Calculated properties

Crystal & Functional & Pb-O distance to the leaving ligand in the reactant [Å] & Total Wiberg-Mayer bond order to the leaving ligand & Relaxed force constant of the bond that breaks [N/m] & Bader charge on the leaving ligand in the reactant [e] & Electronic dissociation energy to unrelaxed fragments [kJ/mol] \\
\hline
gas-phase reaction Pb(OMe)4 → Pb(OMe)3 + OMe & PBE0-D3(BJ) & 2.058 & 0.70 & 253 & -0.51 & 193 \\
gas-phase reaction Pb(OEt)2 → Pb(OEt) + OEt & PBE0-D3(BJ) & 2.091 & 0.79 & 240 & -0.63 & 315 \\